DFT results

compound, case, method, remark, In 1s XPS binding energy shift (initial-state approximation) referenced to the mean of all In sites in the defect-free film [eV], defect-induced initial-state shift in the In 1s binding energy of the same atom [eV]
InGaZnO4 in the amorphous phase, "In atom (bonded to 6 O; 3.66 Å from the defect) at an O vacancy (charge 0; the missing O was bonded to 2 Ga and 1 Zn; nearest metals Ga at 2.3 Å, Zn at 2.7 Å, Ga at 3.1 Å, Ga at 3.2 Å and Zn at 3.5 Å)", r²SCAN, not checked against measurements; a learned potential made the glass; includes a lasting rearrangement of the glass; with the core hole its sign may differ, -0.01, -0.10
amorphous In-Ga-Zn oxide (In:Ga:Zn = 3:1:2), "In atom (bonded to 5 O; 3.83 Å from the defect) at interstitial H (charge +1; as a hydroxyl; nearest metals Zn at 2.5 Å, In at 2.5 Å, Zn at 2.7 Å, In at 2.8 Å and Ga at 3.5 Å)", r²SCAN, "not checked against measurements; a learned potential made the glass; includes a lasting rearrangement of the glass; without the cell's charged background, about 0.2 eV higher per unit of positive charge; with the core hole its sign may differ", -0.20, 0.24